DFT results

We ran DFT-r2SCAN on ZrZn2Ge2 [Cmcm, #63] and found that its Drude plasma energy ħΩ_p is 3.67 eV, its RMS Fermi velocity is 5.39 ×10⁵ m/s, its λ × ρ_0 is 21.3 ×10⁻¹⁶ Ω m², its ħω_p,min is 2.78 eV, its ω_p,max is 4.07 eV and its product of bulk resistivity and mean free path (ρ_0λ) along the optimal axis is 17.9 ×10⁻¹⁶ Ω m².
We ran DFT-r2SCAN on Pd8AgGe2 [Immm] and found that its Drude plasma energy ħΩ_p is 4.33 eV, its RMS Fermi velocity is 5.32 ×10⁵ m/s, its λ × ρ_0 is 15.5 ×10⁻¹⁶ Ω m², its ħω_p,min is 4.07 eV, its ω_p,max is 4.61 eV and its product of bulk resistivity and mean free path (ρ_0λ) along the optimal axis is 14.9 ×10⁻¹⁶ Ω m².
We ran DFT-r2SCAN on Sr2ScS3 [P-3m1] and found that its Drude plasma energy ħΩ_p is 2.86 eV, its RMS Fermi velocity is 4.81 ×10⁵ m/s, its λ × ρ_0 is 29.7 ×10⁻¹⁶ Ω m², its ħω_p,min is 1.29 eV, its ω_p,max is 3.38 eV and its product of bulk resistivity and mean free path (ρ_0λ) along the optimal axis is 21.4 ×10⁻¹⁶ Ω m².
We ran DFT-r2SCAN on Y2Pd3Ge2 [C2/m, #12] and found that its Drude plasma energy ħΩ_p is 3.49 eV, its RMS Fermi velocity is 4.37 ×10⁵ m/s, its λ × ρ_0 is 18.4 ×10⁻¹⁶ Ω m², its ħω_p,min is 2.26 eV, its ω_p,max is 4.69 eV and its product of bulk resistivity and mean free path (ρ_0λ) along the optimal axis is 10.5 ×10⁻¹⁶ Ω m².
We ran DFT-r2SCAN on Nb6MoIr [Amm2] and found that its Drude plasma energy ħΩ_p is 5.63 eV, its RMS Fermi velocity is 6.40 ×10⁵ m/s, its λ × ρ_0 is 10.6 ×10⁻¹⁶ Ω m², its ħω_p,min is 5.17 eV, its ω_p,max is 6.20 eV and its product of bulk resistivity and mean free path (ρ_0λ) along the optimal axis is 9.03 ×10⁻¹⁶ Ω m².
We ran DFT-r2SCAN on Ta4FeZn [P4/mcc, #124] and found that its Drude plasma energy ħΩ_p is 2.04 eV, its RMS Fermi velocity is 1.83 ×10⁵ m/s, its λ × ρ_0 is 24.0 ×10⁻¹⁶ Ω m², its ħω_p,min is 1.93 eV, its ω_p,max is 2.09 eV and its product of bulk resistivity and mean free path (ρ_0λ) along the optimal axis is 22.6 ×10⁻¹⁶ Ω m².
When Ca2AgSi3 [Fmmm, #69] is calculated with DFT-r2SCAN, the Drude plasma energy ħΩ_p is 1.92 eV, the RMS Fermi velocity is 4.91 ×10⁵ m/s, the λ × ρ_0 is 67.0 ×10⁻¹⁶ Ω m², the ħω_p,min is 1.59 eV, the ω_p,max is 2.36 eV and the product of bulk resistivity and mean free path (ρ_0λ) along the optimal axis is 46.6 ×10⁻¹⁶ Ω m².
We ran DFT-r2SCAN on Ta5N6 [P6_3/mcm, #193] and found that its Drude plasma energy ħΩ_p is 3.07 eV, its RMS Fermi velocity is 3.29 ×10⁵ m/s, its λ × ρ_0 is 18.0 ×10⁻¹⁶ Ω m², its ħω_p,min is 2.78 eV, its ω_p,max is 3.57 eV and its product of bulk resistivity and mean free path (ρ_0λ) along the optimal axis is 13.6 ×10⁻¹⁶ Ω m².
We ran DFT-r2SCAN on BaSrAgAu [F-43m] and found that its Drude plasma energy ħΩ_p is 4.45 eV, its RMS Fermi velocity is 5.57 ×10⁵ m/s and its λ × ρ_0 is 14.2 ×10⁻¹⁶ Ω m².
When La2Ir4AgGe3 [P-4m2] is calculated with DFT-r2SCAN, the Drude plasma energy ħΩ_p is 3.25 eV, the RMS Fermi velocity is 4.02 ×10⁵ m/s, the λ × ρ_0 is 19.9 ×10⁻¹⁶ Ω m², the ħω_p,min is 2.37 eV, the ω_p,max is 3.61 eV and the product of bulk resistivity and mean free path (ρ_0λ) along the optimal axis is 16.4 ×10⁻¹⁶ Ω m².
When Pd6CuAs [I4/mmm, #139] is calculated with DFT-r2SCAN, the Drude plasma energy ħΩ_p is 4.10 eV, the RMS Fermi velocity is 4.14 ×10⁵ m/s, the λ × ρ_0 is 13.6 ×10⁻¹⁶ Ω m², the ħω_p,min is 3.87 eV, the ω_p,max is 4.21 eV and the product of bulk resistivity and mean free path (ρ_0λ) along the optimal axis is 12.1 ×10⁻¹⁶ Ω m².
When ScIr3B2 [P6/mmm, #191] is calculated with DFT-r2SCAN, the Drude plasma energy ħΩ_p is 3.98 eV, the RMS Fermi velocity is 7.63 ×10⁵ m/s, the λ × ρ_0 is 24.5 ×10⁻¹⁶ Ω m², the ħω_p,min is 3.71 eV, the ω_p,max is 4.10 eV and the product of bulk resistivity and mean free path (ρ_0λ) along the optimal axis is 23.0 ×10⁻¹⁶ Ω m².
When ScCoPdGa [F-43m, #216] is calculated with DFT-r2SCAN, the Drude plasma energy ħΩ_p is 4.04 eV, the RMS Fermi velocity is 5.51 ×10⁵ m/s and the λ × ρ_0 is 17.0 ×10⁻¹⁶ Ω m².
When SrAlGe [P-6m2] is calculated with DFT-r2SCAN, the Drude plasma energy ħΩ_p is 4.07 eV, the RMS Fermi velocity is 6.39 ×10⁵ m/s, the λ × ρ_0 is 19.6 ×10⁻¹⁶ Ω m², the ħω_p,min is 3.40 eV, the ω_p,max is 4.36 eV and the product of bulk resistivity and mean free path (ρ_0λ) along the optimal axis is 17.3 ×10⁻¹⁶ Ω m².
When LaNi3Pd2 [P6/mmm] is calculated with DFT-r2SCAN, the Drude plasma energy ħΩ_p is 4.05 eV, the RMS Fermi velocity is 3.64 ×10⁵ m/s, the λ × ρ_0 is 13.3 ×10⁻¹⁶ Ω m², the ħω_p,min is 3.86 eV, the ω_p,max is 4.41 eV and the product of bulk resistivity and mean free path (ρ_0λ) along the optimal axis is 11.2 ×10⁻¹⁶ Ω m².
When SrPdGeN [P4/nmm, #129] is calculated with DFT-r2SCAN, the Drude plasma energy ħΩ_p is 3.39 eV, the RMS Fermi velocity is 5.85 ×10⁵ m/s, the λ × ρ_0 is 26.0 ×10⁻¹⁶ Ω m², the ħω_p,min is 2.54 eV, the ω_p,max is 3.75 eV and the product of bulk resistivity and mean free path (ρ_0λ) along the optimal axis is 22.3 ×10⁻¹⁶ Ω m².
We ran DFT-r2SCAN on Sr2Ag5Ga3 [P-4m2, #115] and found that its Drude plasma energy ħΩ_p is 4.41 eV, its RMS Fermi velocity is 7.71 ×10⁵ m/s, its λ × ρ_0 is 20.5 ×10⁻¹⁶ Ω m², its ħω_p,min is 3.16 eV, its ω_p,max is 4.91 eV and its product of bulk resistivity and mean free path (ρ_0λ) along the optimal axis is 16.7 ×10⁻¹⁶ Ω m².
We ran DFT-r2SCAN on CoSnAs [P21/c] and found that its Drude plasma energy ħΩ_p is 3.10 eV, its RMS Fermi velocity is 3.80 ×10⁵ m/s, its λ × ρ_0 is 21.1 ×10⁻¹⁶ Ω m², its ħω_p,min is 2.34 eV, its ω_p,max is 3.50 eV and its product of bulk resistivity and mean free path (ρ_0λ) along the optimal axis is 16.7 ×10⁻¹⁶ Ω m².
When NbV2C2 [R-3m, #166] is calculated with DFT-r2SCAN, the Drude plasma energy ħΩ_p is 4.75 eV, the RMS Fermi velocity is 4.40 ×10⁵ m/s, the λ × ρ_0 is 10.4 ×10⁻¹⁶ Ω m², the ħω_p,min is 4.69 eV, the ω_p,max is 4.85 eV and the product of bulk resistivity and mean free path (ρ_0λ) along the optimal axis is 10.0 ×10⁻¹⁶ Ω m².
We ran DFT-r2SCAN on La4IrSn8 [Pmm2, #25] and found that its Drude plasma energy ħΩ_p is 3.08 eV, its RMS Fermi velocity is 4.56 ×10⁵ m/s, its λ × ρ_0 is 25.2 ×10⁻¹⁶ Ω m², its ħω_p,min is 1.38 eV, its ω_p,max is 3.86 eV and its product of bulk resistivity and mean free path (ρ_0λ) along the optimal axis is 16.3 ×10⁻¹⁶ Ω m².
When PtSc4Se2S [P2/m, #10] is calculated with DFT-r2SCAN, the Drude plasma energy ħΩ_p is 2.83 eV, the RMS Fermi velocity is 3.32 ×10⁵ m/s, the λ × ρ_0 is 21.8 ×10⁻¹⁶ Ω m², the ħω_p,min is 2.62 eV, the ω_p,max is 3.13 eV and the product of bulk resistivity and mean free path (ρ_0λ) along the optimal axis is 18.1 ×10⁻¹⁶ Ω m².
When Ca6Au2NS [P2_1/c, #14] is calculated with r2SCAN+rVV10, the Drude plasma energy ħΩ_p is 2.06 eV, the RMS Fermi velocity is 2.50 ×10⁵ m/s, the λ × ρ_0 is 31.0 ×10⁻¹⁶ Ω m², the ħω_p,min is 1.78 eV, the ω_p,max is 2.42 eV and the product of bulk resistivity and mean free path (ρ_0λ) along the optimal axis is 24.2 ×10⁻¹⁶ Ω m².
We ran DFT-r2SCAN on ScMg2Cu [I4/mmm, #139] and found that its Drude plasma energy ħΩ_p is 4.71 eV, its RMS Fermi velocity is 4.82 ×10⁵ m/s, its λ × ρ_0 is 11.3 ×10⁻¹⁶ Ω m², its ħω_p,min is 4.65 eV, its ω_p,max is 4.75 eV and its product of bulk resistivity and mean free path (ρ_0λ) along the optimal axis is 11.2 ×10⁻¹⁶ Ω m².
When Y6ZnIn5 [Cmmm, #65] is calculated with DFT-r2SCAN, the Drude plasma energy ħΩ_p is 3.08 eV, the RMS Fermi velocity is 4.53 ×10⁵ m/s, the λ × ρ_0 is 26.9 ×10⁻¹⁶ Ω m², the ħω_p,min is 2.72 eV, the ω_p,max is 3.25 eV and the product of bulk resistivity and mean free path (ρ_0λ) along the optimal axis is 24.6 ×10⁻¹⁶ Ω m².
We ran DFT-r2SCAN on HfTa5Mo4 [P4/mmm] and found that its Drude plasma energy ħΩ_p is 5.65 eV, its RMS Fermi velocity is 4.86 ×10⁵ m/s, its λ × ρ_0 is 8.29 ×10⁻¹⁶ Ω m², its ħω_p,min is 3.77 eV, its ω_p,max is 6.39 eV and its product of bulk resistivity and mean free path (ρ_0λ) along the optimal axis is 6.45 ×10⁻¹⁶ Ω m².
We ran r2SCAN+rVV10 on SrPtBi2 [Cmcm, #63] and found that its Drude plasma energy ħΩ_p is 3.95 eV, its RMS Fermi velocity is 7.43 ×10⁵ m/s, its λ × ρ_0 is 24.2 ×10⁻¹⁶ Ω m², its ħω_p,min is 2.61 eV, its ω_p,max is 4.88 eV and its product of bulk resistivity and mean free path (ρ_0λ) along the optimal axis is 16.5 ×10⁻¹⁶ Ω m².
We ran DFT-r2SCAN on FeRh6Al [C2/m] and found that its Drude plasma energy ħΩ_p is 2.46 eV, its RMS Fermi velocity is 2.02 ×10⁵ m/s, its λ × ρ_0 is 18.6 ×10⁻¹⁶ Ω m², its ħω_p,min is 2.24 eV, its ω_p,max is 2.61 eV and its product of bulk resistivity and mean free path (ρ_0λ) along the optimal axis is 16.5 ×10⁻¹⁶ Ω m².
We ran DFT-r2SCAN on Ag4Te [I4/m, #87] and found that its Drude plasma energy ħΩ_p is 3.40 eV, its RMS Fermi velocity is 8.08 ×10⁵ m/s, its λ × ρ_0 is 35.4 ×10⁻¹⁶ Ω m², its ħω_p,min is 2.88 eV, its ω_p,max is 3.64 eV and its product of bulk resistivity and mean free path (ρ_0λ) along the optimal axis is 31.1 ×10⁻¹⁶ Ω m².
We ran DFT-r2SCAN on YSc2Ga4 [I4/mmm, #139] and found that its Drude plasma energy ħΩ_p is 4.30 eV, its RMS Fermi velocity is 4.59 ×10⁵ m/s, its λ × ρ_0 is 13.4 ×10⁻¹⁶ Ω m², its ħω_p,min is 4.14 eV, its ω_p,max is 4.59 eV and its product of bulk resistivity and mean free path (ρ_0λ) along the optimal axis is 13.4 ×10⁻¹⁶ Ω m².
When TaIrB3 [Cmcm, #63] is calculated with DFT-r2SCAN, the Drude plasma energy ħΩ_p is 4.64 eV, the RMS Fermi velocity is 5.71 ×10⁵ m/s, the λ × ρ_0 is 13.9 ×10⁻¹⁶ Ω m², the ħω_p,min is 3.35 eV, the ω_p,max is 5.53 eV and the product of bulk resistivity and mean free path (ρ_0λ) along the optimal axis is 10.3 ×10⁻¹⁶ Ω m².
We ran DFT-r2SCAN on Y2Pd4SnGe3 [P-4m2, #115] and found that its Drude plasma energy ħΩ_p is 5.05 eV, its RMS Fermi velocity is 5.99 ×10⁵ m/s, its λ × ρ_0 is 12.2 ×10⁻¹⁶ Ω m², its ħω_p,min is 4.63 eV, its ω_p,max is 5.24 eV and its product of bulk resistivity and mean free path (ρ_0λ) along the optimal axis is 11.0 ×10⁻¹⁶ Ω m².
When Hf3NiPd3As4 [Pm] is calculated with DFT-r2SCAN, the Drude plasma energy ħΩ_p is 0.88 eV, the RMS Fermi velocity is 2.20 ×10⁵ m/s, the λ × ρ_0 is 157 ×10⁻¹⁶ Ω m², the ħω_p,min is 0.57 eV, the ω_p,max is 1.15 eV and the product of bulk resistivity and mean free path (ρ_0λ) along the optimal axis is 90.1 ×10⁻¹⁶ Ω m².